{"formula": "MnSn2", "sg": "I4/mcm", "xc": "r2SCAN", "enthalpy of formation [eV per atom]": 0.03, "experimental value": "formation enthalpy -27.4 kJ/mol (tetragonal, 298 K)"}
{"formula": "BeCdSe2", "sg": "I-42d", "xc": "LDA", "theoretical lowest direct bandgap [eV]": 1.818}